First-principles data

TiPt2S5Se (P3m1), I substituting for Se, 1 in 4 | r²SCAN+D3(BJ) | lattice parameter along the a axis: 3.534 angstrom | c-axis length: 16.46 angstrom | ⟨d⟩ from the doped site to its 3 NNs: 2.825 angstrom | relative change in volume per atom: 1.861 %
SrY2S3 (P-3m1), P substituting for S (next to 6 Y), 1 in 12 | r2SCAN | lattice parameter along the a axis: 4.011 angstrom | c-axis length: 9.942 angstrom | ⟨d⟩ from the doped site to its 6 NNs: 2.730 angstrom | relative change in volume per atom: 0.851 %
TiPd9Al2 (P4/mmm, No. 123) | r2SCAN | lattice parameter along the a axis: 3.891 angstrom | c-axis length: 11.57 angstrom
KTe3O6F (R-3, No. 148), Rb at the K position, 1 out of 4 | r2SCAN | lattice parameter along the a axis: 9.472 angstrom | c-axis length: 14.26 angstrom | ⟨d⟩ from the doped site to its 7 NNs: 2.927 angstrom | relative change in volume per atom: 1.242 %
InAl3B2As6 (P1, No. 1) | r2SCAN | lattice parameter along the a axis: 3.858 angstrom | unit-cell parameter b: 6.687 angstrom | c-axis length: 10.38 angstrom
In7P4As3 (R3m, No. 160), Sn at the In position (site 1 of 7), 1 out of 21 | r2SCAN | lattice parameter along the a axis: 4.255 angstrom | c-axis length: 72.67 angstrom | ⟨d⟩ from the doped site to its 4 NNs: 2.631 angstrom | relative change in volume per atom: 0.859 %
BiSbTe (Pnma, No. 62), Si at the Sb position, 1 out of 8 | r2SCAN | lattice parameter along the a axis: 8.543 angstrom | unit-cell parameter b: 4.251 angstrom | c-axis length: 11.18 angstrom | ⟨d⟩ from the doped site to its 3 NNs: 2.682 angstrom | relative change in volume per atom: -2.459 %
Rb3WO3F3 (R3, No. 146), P at the O position, 1 out of 9 | PBEsol | lattice parameter along the a axis: 6.559 angstrom | c-axis length: 16.15 angstrom | mean separation between the doped site and its nearest neighbour (NN): 2.349 angstrom | relative change in volume per atom: 4.500 %
gamma-Nb4N3 (I4/mmm), Mn substituting for Nb (5-fold site), 1 in 20 | r2SCAN | lattice parameter along the a axis: 4.393 angstrom | c-axis length: 8.606 angstrom | ⟨d⟩ from the doped site to its 5 NNs: 2.217 angstrom | relative change in volume per atom: -0.258 %
Co2Al5 (P63/mmc), Mn substituting for Co (6-fold site), 1 in 8 | r2SCAN | lattice parameter along the a axis: 7.651 angstrom | c-axis length: 7.552 angstrom | ⟨d⟩ from the doped site to its 6 NNs: 2.376 angstrom | relative change in volume per atom: 1.443 %
Ti2WAgAl8 (P4mm, No. 99), Cd at the Al position (next to 8 Al and 4 W), 1 out of 16 | r2SCAN | lattice parameter along the a axis: 4.041 angstrom | c-axis length: 11.53 angstrom | ⟨d⟩ from the doped site to its 12 NNs: 2.826 angstrom | relative change in volume per atom: 1.216 %
La4Y2O9 (P1, No. 1), F at the O position (site 8 of 9), 1 out of 18 | HSE06 | lattice parameter along the a axis: 3.752 angstrom | unit-cell parameter b: 6.181 angstrom | c-axis length: 10.31 angstrom | ⟨d⟩ from the doped site to its 4 NNs: 2.496 angstrom | relative change in volume per atom: 1.888 %